First-principles data

Compound, Space group, System, Functional, Result
HgZnS2, I-42d, at 300 K, DFT-r2SCAN, κL ∥ a (within one 100 nm grain) 0.91 W/(m K); lattice thermal conductivity along the b axis within a single 100 nm grain 0.91 W/(m K); phonon thermal conductivity in the c direction inside one 100 nm grain 0.89 W/(m K)
Ag1 Cl12 Pm7, "R-3, #148", -, r2SCAN+rVV10, minimum Pm–Cl interatomic distance 2.82 Å; minimum Ag–Pm interatomic distance 2.89 Å